Calculated properties

At the HSE level, a chemically disordered alloy of In₀.₇₅Ga₆.₂₅Te₁₀ (space group R32) shows a calculated band gap of 1.6 eV. According to HSE, a complex of a manganese substitutional on gallium and a germanium substitutional on gallium in wurtzite GaN (space group P6₃mc) has a binding energy (positive if they attract) (Fermi level at the valence band's top) of -0.75 eV, a binding energy (positive if they attract) (Fermi level at mid-gap) of 0.52 eV, a binding energy (positive if they attract) (Fermi level at the conduction band's bottom) of 0.53 eV and a binding energy (positive if they attract) (between neutral defects) of 2.12 eV. According to r²SCAN with HSE06 band edges, a tantalum substitutional on gallium in zinc-blende GaAs (space group F4̄3m) (at the chemical potential limit most favorable to the defect) has a formation energy with Fermi level at valence band top (charge +2) of 1.93 eV, a formation energy with Fermi level at valence band top (charge +1) of 2.10 eV, a formation energy with Fermi level at valence band top (charge 0) of 2.63 eV and a formation energy with Fermi level at valence band top (charge -1) of 4.41 eV. According to HSE, lanthanum interstitial migration in rutile TiO₂ (charge state +3) (remark: The r2SCAN search in the smaller supercell gave a path whose top lies 0.3 eV above this path's highest saddle in that same cell; r2SCAN's barrier changed by -0.38 eV from the smaller supercell to the larger, so it may not be converged in the cell's size; In r2SCAN a form with the displaced host atom further from the guest, or the host further rearranged, lies up to 0.7 eV below the lowest compact form) has a migration barrier (in all three dimensions) of 1.71 eV.